DFT results

## trigonal BBa2BrO3 [No. 164], Ga-on-B substitution (Ga_B), 1 in every 6 substituted
GW (G₀W₀@r2SCAN) results
calculated widest gap near the Fermi level: 4.867 eV
calculated gap between filled and empty levels: 4.867 eV

## Cd2SnGeAs4 [I-42m], (100) surface, 14.7 Å film
GAM results
remark: doubtful: the gap is so narrow that the bands may be crossed or inverted
calculated smallest direct gap: 0.068 eV

## monoclinic Ga2SSe2 [No. 9], neutral vacant Se site (Va_Se) (site 1 of 2), 30-atom host supercell
evGW0@r2SCAN results
calculated widest gap near the Fermi level: 2.679 eV
calculated gap between filled and empty levels: 2.679 eV

## tetragonal Au5CuMg4 [No. 123], Mn-on-Mg substitution (Mn_Mg) (14-fold site), 25% Mn doping
r²SCAN results
mean distance from the doped site to its 14 nearest neighbours: 2.945 Å
change in volume per atom: -1.050 %

## monoclinic Ag5Cu3 [No. 12], Li-on-Cu substitution (Li_Cu) (12-fold site), 1 in every 9 substituted
r²SCAN results
density of states within about 0.4 eV of the Fermi level: 0.258 states/eV per atom

## tetragonal GaSeZr [No. 129]
LDA results
density of states within about 0.4 eV of the Fermi level: 0.512 states/eV per atom

## RhNi [I41/amd], (100) surface, 9.0 Å film
HSEsol results
remark: doubtful: it includes the strain energy of another functional's geometry
surface energy: 2.8 J/m²

## Pt5Zn4Ga [P4/mmm], (101) surface, 8.4 Å film
PET-OMat-S (machine-learned potential) results
surface energy: 1.4 J/m²